Computed values

| crystal | symmetry | theory | result |
|---|---|---|---|
| Ag2Te | P42_12 | r2SCAN+rVV10 | states at the Fermi level per eV per atom of its element (Ag 4d) 0.004; states at the Fermi level per eV per atom of its element (Te 5s) 0.00; states at the Fermi level per eV per atom of its element (Te 5p) 0.018 |
| Hf2V2Rh | I4/mmm | DFT (r2SCAN) | electrons per atom (filled shells, Hf 5d) 3.0; band centre from the Fermi level (filled shells, Hf 5d) -2.32 eV; electrons per atom (filled shells, V 3d) 3.9; band centre from the Fermi level (filled shells, V 3d) -1.39 eV; electrons per atom (filled shells, Rh 4d) 8.3; band centre from the Fermi level (filled shells, Rh 4d) -3.29 eV |
| pyrochlore Lu2V2O7 | Fd-3m | r2SCAN+U | mean electron mass 0.60 electron masses |
| Hg2Zn2OF6 | Fd-3m | DFT (r2SCAN) | bulk over shear modulus 3.86; longitudinal sound speed 4.45 km/s; transverse sound speed 1.95 km/s; mean sound speed 2.21 km/s; Debye temperature 280 K; minimum lattice thermal conductivity 0.85 W/(m K) |